Formula  Case  Theory  Remark  Mean phonon-defect scattering rate from the mass change alone (1 THz) [ns⁻¹]
β-gallium(III) oxide  manganese atom occupying a gallium lattice site, Ga octahedral site, q=+1, 3 unpaired spins, no phonon scattering by free carriers, 1E20 cm-3  r²SCAN + T-matrix and Boltzmann transport  this method missed its lab check on dopants that give free carriers; leaves out scattering by the defect's spin or reorientation; the longest shear waves are probably too slow  0.0036